Crystal	Space group	Case	Theory	Remark	Result
Ba₂HgPSb (010) surface	P2₁/m, monoclinic	11.7 Å thick film	HSE06	-	conduction band minimum below the vacuum level 2.89 eV
MoPdV₂ (110) surface	P4/mmm, tetragonal	6.5 Å thick film	PET-OMAD-S (machine-learned potential)	-	surface energy 2.34 J/m^2
IrLaO₄ (001) surface	P2₁/c, monoclinic	11.1 Å thick film	BEEF-vdW	doubtful: it includes the strain energy of another functional's geometry	surface energy 0.85 J/m^2
La2NiCuSi4	Amm2	-	HISS	-	N(E) within ~0.4 eV of E_F 0.221 states/eV per atom
Ir₂O₆Y (112̄0) surface	P3̄1m, trigonal	5.2 Å thick film	MS-B86bl	not the ground state	VBM depth below vacuum 5.33 eV
HfKO₃	C2/c, monoclinic	-	r2SCAN	-	ΔE_f -2.80 eV/atom
CuGaPt₂	I4/mmm, tetragonal	neutral gallium on the copper site (Ga_{Cu}), 32-atom simulation cell, with respect to the elemental phases	TM	doubtful: it includes the strain energy of another functional's geometry	E_f -0.62 eV
AgBaFS (100) surface	P4/nmm, tetragonal	8.4 Å thick film	HSE06	-	calculated lowest direct bandgap 2.391 eV
CaO₈W₂Zn	I4̄, tetragonal	-	r2SCAN	doubtful: the cell and its end members may not have kept one structure	alloy formation enthalpy from the I41/a parent compounds CaWO₄ and ZnWO₄ 33.45 meV/atom
ordered In₀.₈Al₀.₂P₀.₄Sb₀.₆	Cm, monoclinic	-	r2SCAN	-	ΔE_f -0.28 eV/atom
CdHg6Te7	Cm	Se substituting for Te (site 6 of 7), 1 in 21	r2SCAN+SOC	doubtful: it includes the strain energy of another functional's geometry	substitution energy E_sub -0.04 eV
Cu₄YZn₂	I4/mmm, tetragonal	-	PBEsol	-	bulk elastic modulus 118 GPa